Simulation summary

When MgO6TeZr [P-31c, No. 163] is calculated with r2SCAN, the nearest-neighbour Te–O distance is 1.93 Å, the nearest-neighbour Zr–O distance is 2.10 Å and the nearest-neighbour Mg–O distance is 2.19 Å.

We ran r2SCAN on AlNi6Sc2 [P-3m1, No. 164] and found that its nearest-neighbour Ni–Al distance is 2.34 Å and its nearest-neighbour Sc–Ni distance is 2.68 Å.

When Co2CuTi [P4/mmm, No. 123] is calculated with r2SCAN, the nearest-neighbour Co–Cu distance is 2.51 Å and the nearest-neighbour Ti–Co distance is 2.51 Å.

We ran r2SCAN on Au4InSc2Y [R-3m, No. 166] and found that its nearest-neighbour Sc–Au distance is 2.83 Å, its nearest-neighbour Au–In distance is 2.89 Å and its nearest-neighbour Y–Au distance is 2.98 Å.

When Cs2S6UY2 [C2/m, No. 12] is calculated with r2SCAN+rVV10, the nearest-neighbour U–S distance is 2.71 Å, the nearest-neighbour Y–S distance is 2.75 Å and the nearest-neighbour Cs–S distance is 3.50 Å.

We ran r2SCAN on half-Heusler HfIrBi [F-43m] and found that its nearest-neighbour Hf–Ir distance is 2.78 Å and its nearest-neighbour Ir–Bi distance is 2.78 Å.

We ran r2SCAN on NZP-type potassium zirconium phosphate and found that its nearest-neighbour P–O distance is 1.53 Å, its nearest-neighbour Zr–O distance is 2.07 Å and its nearest-neighbour K–O distance is 2.82 Å.

We ran r2SCAN+rVV10 on AlBiS2 [P3m1, No. 156] and found that its nearest-neighbour Al–S distance is 2.38 Å and its nearest-neighbour Bi–S distance is 2.61 Å.

When MnNi9Y2 [P4/mmm, No. 123] is calculated with r2SCAN, the nearest-neighbour Mn–Ni distance is 2.49 Å, the nearest-neighbour Ni–Ni distance is 2.49 Å and the nearest-neighbour Y–Ni distance is 2.66 Å.

When K7P4Zr [Pmn2_1, No. 31] is calculated with r2SCAN+rVV10, the nearest-neighbour Zr–P distance is 2.52 Å, the nearest-neighbour K–P distance is 3.12 Å and the nearest-neighbour K–K distance is 3.21 Å.

When Fe2MoPt8 [C2/m, No. 12] is calculated with r2SCAN, the nearest-neighbour Fe–Pt distance is 2.62 Å, the nearest-neighbour Pt–Pt distance is 2.70 Å and the nearest-neighbour Mo–Pt distance is 2.74 Å.

When Ca2Cu3AuSn4 [P-4m2] is calculated with r2SCAN, the nearest-neighbour Cu–Sn distance is 2.51 Å, the nearest-neighbour Au–Sn distance is 2.69 Å and the nearest-neighbour Ca–Sn distance is 3.35 Å.

When Al2Ir2Y [P4/nmm, No. 129] is calculated with r2SCAN, the nearest-neighbour Ir–Al distance is 2.44 Å and the nearest-neighbour Y–Ir distance is 3.16 Å.

We ran r2SCAN on calcium tellurate (CaTeO4) [I4_1/a, No. 88] and found that its nearest-neighbour Te–O distance is 1.83 Å and its nearest-neighbour Ca–O distance is 2.42 Å.

When B4IrY [Cmmm, No. 65] is calculated with r2SCAN, the nearest-neighbour B–B distance is 1.71 Å, the nearest-neighbour Ir–B distance is 2.25 Å and the nearest-neighbour Y–B distance is 2.63 Å.

We ran r2SCAN on AgNiSc2 [Fm-3m, No. 225] and found that its nearest-neighbour Sc–Ag distance is 2.85 Å and its nearest-neighbour Sc–Ni distance is 2.85 Å.